Simulation summary

crystal  theory  remark  result
HfSe₃ (101̄) [P2₁/m]/AlInAs₂ (100) [P4̄m2] [zincblende (110)]  r2SCAN+rVV10  -  interface separation energy 0.71 J/m^2; shortest interfacial contact distance 2.32 angstrom; interfacial dipole 1.10 eV
WB2 on In2AsP(001)  DFT-r2SCAN  -  specific interface energy γi 1.58 J/m^2
P4/mmm CoPt(001) on P63/mmc CrSb(10-10)  r2SCAN+rVV10  -  interface separation energy 2.83 J/m^2; shortest interfacial contact distance 2.58 angstrom; work function of the film minus that of the substrate 0.28 eV
interface between In (101) and SrMoO₄ (112) (scheelite structure)  r2SCAN+rVV10  -  separation between the metal and substrate slabs 2.07 angstrom
interface of Ga0.25In0.75As with Al0.9375Ga0.0625As0.3125Sb0.6875 on a (001) Ga0.25In0.75As substrate  HSE06 with spin–orbit coupling  -  band offset CBM(second layer) − CBM(first layer) 1.189 eV; band offset VBM(first layer) − VBM(second layer) -0.144 eV; calculated Eg(first layer) 0.423 eV; calculated Eg(second layer) 1.469 eV
F-43m BP(110) on Pnnm RuP2(010)  r2SCAN+rVV10  -  interface separation energy 1.81 J/m^2; shortest interfacial contact distance 1.91 angstrom; interfacial dipole 0.25 eV
interface between TiN (001) and WO₃ (1̄01) (monoclinic tungsten trioxide structure)  r2SCAN+rVV10  -  separation between the metal and substrate slabs 1.99 angstrom
YSi₂ (001) [I4₁/amd]/RuO₂ (110) [P4₂/mnm]  r2SCAN+rVV10  -  interface separation energy 3.45 J/m^2; shortest interfacial contact distance 1.68 angstrom; work function of the film minus that of the substrate -0.95 eV
HfN (100) [Fm3̄m] on top of CsCl (110) [Pm3̄m]  r2SCAN+rVV10 with HSE06 band edges  this method failed a lab check: a barrier's change between two metals on one substrate  electron Schottky barrier 0.88 eV; hole Schottky barrier 5.71 eV
MgB₇ (010) [Imma]/BaH₂ (100) [Pnma]  r2SCAN+rVV10  -  interface separation energy 1.49 J/m^2; shortest interfacial contact distance 1.25 angstrom; interfacial dipole 0.53 eV
SrF₂ (110) [Fm3̄m]/MgSiAs₂ (101) [I4̄2d]  r2SCAN+rVV10  -  interface separation energy 0.82 J/m^2; shortest interfacial contact distance 1.88 angstrom; interfacial dipole -1.59 eV
I-42d AgGaTe2(103) on P63/mmc MoS2(0001)  r2SCAN+rVV10 with HSE06 band edges  -  band offset VBM(film) − VBM(substrate) 0.61 eV; band offset CBM(film) − CBM(substrate) 0.23 eV
Au3Cu on AlGaSb2(001)  r2SCAN with HSE06 band edges  this method failed its lab check  electron Schottky barrier 0.56 eV; hole Schottky barrier 0.29 eV
Cmcm ScGe(010) on P-1 CaGe2O5(100)  r2SCAN+rVV10  this method failed a lab check: work of separation  interface separation energy 2.09 J/m^2
Ti₂AlC (0001) [P6₃/mmc]/Rb₂Se (111) [Fm3̄m]  r2SCAN+rVV10  -  shortest interfacial contact distance 2.64 angstrom; interfacial dipole 3.56 eV
Gd/Cd₂SeTe (001) Schottky contact  DFT-r2SCAN  -  specific interface energy γi -3.03 J/m^2